First-principles data

Task: estimate the r²SCAN result for CoO2 [P42/mnm, #136].
Answer: net magnetization 0.33 Bohr magnetons per atom

Q: What does r²SCAN give for V2GeAs [P21/m, #11]?
A: The net magnetization is 0.00 Bohr magnetons per atom.

Task: estimate the r²SCAN result for CuZn2GaS4 [I-42m, #121].
Answer: net magnetization 0.00 Bohr magnetons per atom

Q: What does r2SCAN+rVV10 give for Al4Sb2Te2Se [Cm, #8]?
A: The net magnetization is 0.00 Bohr magnetons per atom.

Q: What does r²SCAN give for Ca2MgIr2 [Immm, #71] (remark: the magnetic order is undecided)?
A: The net magnetization is 0.11 Bohr magnetons per atom.

Task: estimate the GGA-PBEsol result for A15 V3Sb [Pm-3n, #223].
Answer: net magnetization 0.00 Bohr magnetons per atom

Task: estimate the r2SCANh result for TlLa15AcIr15O48 [P1].
Answer: net magnetization 0.00 Bohr magnetons per atom

Q: What does r²SCAN give for Ca2BeN2 [Ibam, #72]?
A: The net magnetization is 0.00 Bohr magnetons per atom.

Q: What does r2SCAN+rVV10 give for NaBi3O3SICl [P21/m, #11]?
A: The net magnetization is 0.00 Bohr magnetons per atom.

Task: estimate the r²SCAN result for CaLaAlSiO6 [F-43m, #216].
Answer: net magnetization 0.00 Bohr magnetons per atom

Task: estimate the r²SCAN result for CsSc2Si2Te2 [P-3m1, #164].
Answer: net magnetization 0.00 Bohr magnetons per atom

Task: estimate the BEEF-vdW result for Li12Pt9Al26Si [P-3m1].
Answer: net magnetization 0.00 Bohr magnetons per atom